Calculated properties

formula & system & functional & mean distance from O to 2 Si neighbours (for the defect's O, 64-site cell, one k-point) [Å] & net spin moment [μB] \\
\hline
silicon (Si) & (Zn$_{\mathrm{Si}}$–O$_{\mathrm{i}}$) defect complex, charge state 0, C_2v symmetry & r2SCAN & 1.725 & 0 \\